With mTASK, we obtain for InAlSb$_{2}$ (P3m1, No. 156) (+4.5% isotropic strain within the (11$\bar{2}$0) plane) a theoretical minimum direct energy gap of 0.489 eV.
With HSE06 hybrid DFT, we obtain for ScInS2 (P63/mmc) a cell length a of 3.738 Å, a cell parameter along the c axis of 14.94 Å, a density of 4.113 g/cm3 and an average distance from each atom to its closest neighbor of 2.731 Å.